Formula	Symmetry	System	Method	Surface formation energy [J/m2]
(100) ZrTa₂C surface	No. 65	9.6 Å thick layer	GGA-PBEsol	2.39